Simulation summary

| crystal | system | functional | remark | result |
|---|---|---|---|---|
| a Ga vacancy with added H near the interface of Si3N4 on the polar faces of Al0.25Ga0.75N | 3.2 Å into the Al0.25Ga0.75N from interface 1, the metal face, (0001), of Al0.25Ga0.75N against Si3N4 | HSE06 | one site in one model; the defect moves or rebonds away from this site; includes a wider rearrangement of the stack; a broken-symmetry spin state; this method missed its lab check | transition level above valence band of Al0.25Ga0.75N (+4/+1) 0.68 eV |
| an O vacancy with added N near the interface of Al2O3 on Al0.25Ga0.75N(0001) | 1.1 Å into the amorphous Al2O3 from interface 2, the N face, (000-1), of Al0.25Ga0.75N against Al2O3 | HSE06 | one site in one model; this method missed its lab check | transition level above valence band of Al0.25Ga0.75N (+1/0) 0.94 eV; transition level above valence band of Al0.25Ga0.75N (0/-1) 2.15 eV |